Calculations on Pb4S3Se in R-3m (-4.5% biaxial strain in the (0001) plane, other dimensions held) with HSE06 hybrid DFT yield a calculated E_gap of 0.00 eV.
With PBE+U, we obtain for melilite-type Ba2FeO7Si2 an E_f of -3.13 eV/atom.
With DFT (PBE), we obtain for AlAsIn2Sb2 in Pm (+1% biaxial strain in the (010) plane, other dimensions held) a mean NN distance of 2.687 angstrom, a smallest first-neighbour distance of aluminum of 2.612 angstrom and a longest Al–X distance (X = first-shell neighbor) of 2.749 angstrom.
Calculations on As2Cl2CrNb in P2/m with DFT (PBEsol) yield a total magnetic moment per atom of 0.00 Bohr magnetons per atom.
Calculations on O9Pb3SnZr2 in Cmmm (at 12 GPa) with r2SCAN meta-GGA (remark: doubtful) yield a me* of 0.30 m_e.
With DFT (PBEsol), we obtain for Ga2SSb2SeTe4 in Imm2 an a-axis lattice constant of 4.097 angstrom, a b lattice parameter of 5.982 angstrom, a cell parameter along the c axis of 21.26 angstrom, a theoretical density of 6.401 g/cm3 and a mean NN distance of 2.855 angstrom.
With DFT (PBEsol), we obtain for Ta3TiSi8 in C222 (+1.2% uniaxial strain along [010]) an atomic volume of 14.3 Å³/atom.
Calculations on calcite-type BGaO3 in R-3c (+2% biaxial strain in the (0001) plane) with DFT (PBEsol) yield a calculated E_gap of 3.77 eV.
Calculations on AgAl4 in P-6m2 (-1% biaxial strain in the (11-20) plane) with revPBE yield a DOS within ~0.2 eV of EF of 0.367 states/eV per atom.
With SevenNet-l3i5 (machine-learned potential), we obtain for Ge2Lu in Cmmm (-2% biaxial strain in the (100) plane) (remark: doubtful: it relaxed to a cell whose proportions differ from the given one's by over 8%) a strain energy per atom of 5.337 meV/atom and an avg. in-plane stress (+ = tension) of -2.152 GPa.
Calculations on LaO4Ta in P-4m2 with revPBE yield a me* of 0.85 m_e.
Calculations on CoMnNi6 in P4/mmm with optB86b-vdW yield a total magnetic moment per atom of 1.10 Bohr magnetons per atom.
With DFT (PBE), we obtain for B27 BFe (+2.4% biaxial strain in the (001) plane, other dimensions held) (remark: doubtful) a strain energy per atom of 17.48 meV/atom.
With DFT (PBEsol), we obtain for Au10KY in P6/mmm a theoretical density of 14.40 g/cm3, a mean NN distance of 2.843 angstrom, an a-axis lattice constant of 5.528 angstrom, a cell parameter along the c axis of 9.140 angstrom and a first-shell ⟨d⟩ at the Au site of 2.779 angstrom.
Calculations on Ni4Pd3 in R-3m (spins ferromagnetic) with DFT (PBE) yield an a-axis lattice constant of 2.658 angstrom, a cell parameter along the c axis of 44.61 angstrom, a theoretical density of 10.11 g/cm3 and a mean NN distance of 2.540 angstrom.
Calculations on Cu2Ni in Fm-3m (on the lattice of NiPt2) with MACE-MPA-0 (machine-learned potential) (remark: without LO-TO splitting) yield a highest-frequency Γ mode without LO–TO splitting of 187 cm-1.